Formula & Theory & Doublet-minus-quartet energy [kJ mol⁻¹] \\
\hline
gaseous Ru(CH3CH(CH3)O)F4 & r2SCAN-D4//ωB97X-D3(BJ) & 53.8 \\